{"compound": "Ti/ZrN(100) (single adatom, bare surface)", "method": "r2SCAN+rVV10", "remark": "this method missed its lab check on metal adatoms; the program warned about an electronic state", "adsorption energy from the free atom (negative if bound) [eV]": -3.137}
{"compound": "single W adatom on one pseudomorphic layer of Pd grown on Cu(100)", "method": "r2SCAN+rVV10", "remark": "this method missed its lab check on metal adatoms; a lower site may have been missed; the adatom is metastable, as it's lower once it enters or rearranges the surface; the adatom is partly embedded, or the surface buckles under it; the added element's arrangement is assumed", "adsorption energy from the free atom (negative if bound) [eV]": -5.002}
{"compound": "Pt/Mo(110) (single adatom, 1.5% biaxial tensile strain)", "method": "r2SCAN+rVV10", "remark": "this method missed its lab check on metal adatoms", "adsorption energy from the free atom (negative if bound) [eV]": -6.710}
{"compound": "individual Y atom on the (111) surface of Au", "method": "PBEsol", "remark": "the same calculation in r2SCAN+rVV10 missed its lab check on metal adatoms", "adsorption energy from the free atom (negative if bound) [eV]": -5.219}
{"compound": "individual B atom on the (111) surface of Rh", "method": "PBEsol", "remark": "not checked against measurements", "adsorption energy from the free atom (negative if bound) [eV]": -6.908}
{"compound": "one rhodium atom adsorbed on a 1T-phase PtS2 monolayer", "method": "rev-vdW-DF2", "remark": "the same calculation in r2SCAN+rVV10 missed its lab check on metal adatoms", "adsorption energy from the free atom (negative if bound) [eV]": -3.392}
{"compound": "Ni/MgO(100) (single adatom, bare surface)", "method": "r2SCAN+rVV10", "remark": "this method missed its lab check on metal adatoms", "adsorption energy from the free atom (negative if bound) [eV]": -1.532}
{"compound": "W/Ta(110) (single adatom, 3% biaxial tensile strain)", "method": "RPBE", "remark": "the same calculation in r2SCAN+rVV10 missed its lab check on metal adatoms", "adsorption energy from the free atom (negative if bound) [eV]": -6.172}
{"compound": "V monomer on monolayer MoSe2", "method": "rev-vdW-DF2", "remark": "the same calculation in r2SCAN+rVV10 missed its lab check on metal adatoms; a closer site of lower spin may have been missed", "adsorption energy from the free atom (negative if bound) [eV]": -2.153}
{"compound": "individual P atom on the (100) surface of Ag", "method": "PBEsol", "remark": "not checked against measurements", "adsorption energy from the free atom (negative if bound) [eV]": -4.030}
{"compound": "Ag/InAs(110) (single adatom, bare surface)", "method": "PBEsol", "remark": "the same calculation in r2SCAN+rVV10 missed its lab check on metal adatoms", "adsorption energy from the free atom (negative if bound) [eV]": -1.914}
{"compound": "a single Cl adatom on bare rutile TiO2(110)", "method": "rev-vdW-DF2", "remark": "not checked against measurements; depends on the slab's thickness", "adsorption energy from the free atom (negative if bound) [eV]": -1.112}
{"compound": "a single Ag adatom on bare InP(110)", "method": "PBEsol", "remark": "the same calculation in r2SCAN+rVV10 missed its lab check on metal adatoms", "adsorption energy from the free atom (negative if bound) [eV]": -1.955}
{"compound": "isolated Au adatom on single-layer hexagonal BN", "method": "rev-vdW-DF2", "remark": "the same calculation in r2SCAN+rVV10 missed its lab check on metal adatoms", "adsorption energy from the free atom (negative if bound) [eV]": -0.380}
{"compound": "individual Os atom on the (111) surface of Pt", "method": "RPBE", "remark": "the same calculation in r2SCAN+rVV10 missed its lab check on metal adatoms", "adsorption energy from the free atom (negative if bound) [eV]": -4.720}
{"compound": "individual Bi atom on the (111) surface of Al", "method": "r2SCAN+rVV10", "remark": "this method missed its lab check on metal adatoms", "adsorption energy from the free atom (negative if bound) [eV]": -2.852}
{"compound": "adsorbed Zn monomer on the clean (001) surface of beta-Mo2N", "method": "rev-vdW-DF2", "remark": "the same calculation in r2SCAN+rVV10 missed its lab check on metal adatoms", "adsorption energy from the free atom (negative if bound) [eV]": -1.400}
{"compound": "a single In adatom on TiN(111), with a full layer of F in the places of the next N", "method": "rev-vdW-DF2", "remark": "the same calculation in r2SCAN+rVV10 missed its lab check on metal adatoms; an idealized termination", "adsorption energy from the free atom (negative if bound) [eV]": -1.061}
{"compound": "isolated Co atom on Ru(0001) precovered with 1/4 monolayer of N", "method": "r2SCAN+rVV10", "remark": "this method missed its lab check on metal adatoms; the slab's magnetism may be an artefact; the added element's arrangement is assumed", "adsorption energy from the free atom (negative if bound) [eV]": -3.727}
{"compound": "S/TaC(100) (single adatom, bare surface)", "method": "rev-vdW-DF2", "remark": "not checked against measurements", "adsorption energy from the free atom (negative if bound) [eV]": -4.139}
{"compound": "N/RuAl(110) (single adatom, bare surface)", "method": "RPBE", "remark": "not checked against measurements", "adsorption energy from the free atom (negative if bound) [eV]": -5.499}
{"compound": "a single N adatom on bare α-quartz SiO2(0001), closed by siloxane bridges", "method": "rev-vdW-DF2", "remark": "not checked against measurements; the adatom is metastable, as it's lower once it enters or rearranges the surface", "adsorption energy from the free atom (negative if bound) [eV]": -0.074}
{"compound": "one Ti adatom on a diamond(111) surface whose top C atoms each carry one H", "method": "HSE06+D3(BJ)//r2SCAN+rVV10", "remark": "the same calculation in r2SCAN+rVV10 missed its lab check on metal adatoms", "adsorption energy from the free atom (negative if bound) [eV]": -0.451}
{"compound": "one Cr atom on an otherwise adsorbate-free monoclinic ZrO2(-111) slab", "method": "PBEsol", "remark": "the same calculation in r2SCAN+rVV10 missed its lab check on metal adatoms", "adsorption energy from the free atom (negative if bound) [eV]": -1.772}